Computed values

* clean (010) surface of β-Ga₂O₃, Si atom (in Cl4Si2; bonded to 2 Cl and Si, and to O of the surface; Si-Cl 2.05 to 2.09 Å, Si-Si 2.36 Å, Si-surface O 1.64 Å) of reacted Si2Cl6 (split into Cl4Si2 (on O) and 2 × Cl (on Ga)), θ = 0.73 nm⁻²: HSE06 ΔSCF on r2SCAN+rVV10 geometries (remark: not checked against measurements; the surface is metastable, as it has a lower form; other products may be lower) Si 2p3/2 XPS chemical shift referenced to the Si atom bonded to Si and 3 Cl in the free Si₂Cl₆ molecule -1.46 eV
* hydroxylated hexagonal La₂O₃(0001) (10.0 OH/nm²), Si atom (in Cl5Si2; bonded to 2 Cl and Si, and to O of the surface) of the adsorbed product of the step O-H* + Si2Cl6 → O-Si(SiCl3)Cl2* + HCl (SiCl3 = trichlorosilyl), θ = 0.83 nm⁻²: HSE06 ΔSCF on r2SCAN+rVV10 geometries (remark: not checked against measurements; one of several forms of this termination; the surface is metastable, as it has a lower form; the product may have lower forms; a little less sure, as it converged slowly) Si 2p3/2 XPS chemical shift referenced to the Si atom bonded to Si and 3 Cl in the free Si₂Cl₆ molecule -3.73 eV
* bare Pt(111) surface, Si atom (in H3NSi3; bonded to H and N, and to 3 Pt of the surface; one of 3 alike) of reacted trisilylamine (split into H3NSi3 (on Pt) and 6 × H (on Pt)), θ = 0.94 nm⁻²: RPBE ΔSCF on r2SCAN+rVV10 geometries (remark: not checked against measurements; other products may be lower) ΔBE(Si 2p3/2) vs. Si bonded to 3 H and N in SiH₃(NSi₂H₆)(g) (adsorbate-free surface work function added) -1.39 eV
* AlN(10-10), with one NH2 on each top Al and one H on each top N, Si atom (in C4H13N2Si; bonded to H and 2 N, and to N of the surface) of the adsorbed product of the step N-H* + SiH(NMe2)3 → N-SiH(NMe2)2* + HNMe2, coverage 1.08 per nm²: HSE06 ΔSCF on r2SCAN+rVV10 geometries (remark: not checked against measurements; the product may have lower forms) Si 2p3/2 core-level shift with respect to Si with H and 3 N neighbors in free SiH(NMe2)3 -1.12 eV
* OH-terminated α-quartz SiO₂(0001) with 9.7 OH nm⁻² as geminal silanols, Si atom (in Cl5Si2; bonded to 2 Cl and Si, and to O of the surface) of the adsorbed product of the step O-H* + Si2Cl6 → O-Si(SiCl3)Cl2* + HCl (SiCl3 = trichlorosilyl), θ = 0.70 nm⁻²: HSE06 ΔSCF on r2SCAN+rVV10 geometries (remark: not checked against measurements; the product may have lower forms) Si 2p3/2 XPS chemical shift referenced to the Si atom bonded to Si and 3 Cl in the free Si₂Cl₆ molecule -0.61 eV
* clean (0001) surface of β-Si₃N₄, Si atom (in C5H16NSi2; bonded to N and 3 C) of reacted SiMe3(NHSiMe3) (split into C5H16NSi2 (on N and Si) and CH3 (on Si)), θ = 0.67 nm⁻²: HSE06 ΔSCF on r2SCAN+rVV10 geometries (remark: not checked against measurements; the surface is metastable, as it has a lower form; other products may be lower) Si 2p3/2 CLS vs. Si bonded to N and 3 C in gas-phase SiMe3(NHSiMe3) 1.18 eV
* silicon (100) surface in the 2×1 reconstruction with one fluorine atom bonded to each dimer atom, Si atom (in SiH2; bonded to 2 H, and to F and Si of the surface) of reacted Si2H6 (split into H4Si (with no bond to the surface) and FH2Si (with F from the slab, on Si)), θ = 0.85 nm⁻²: HSE06 ΔSCF on r2SCAN+rVV10 geometries (remark: not checked against measurements; other products may be lower) Si 2p3/2 XPS chemical shift referenced to the Si atom bonded to Si and 3 H in the free Si₂H₆ molecule 0.66 eV
* bare Mo(110), Si atom (in C4H11NSi; bonded to 2 H and N, and to 3 Mo of the surface) of reacted SiH3(NEt2) (split into C4H11NSi (on Mo) and 2 × H (on Mo)), coverage 0.89 per nm²: PBEsol ΔSCF on r2SCAN+rVV10 geometries (remark: not checked against measurements; other products may be lower) core-level Si 2p3/2 binding-energy shift (relative to Si bonded to 3 H and N in gaseous SiH3(NEt2), after adding the adsorbate-free surface's work function) -1.64 eV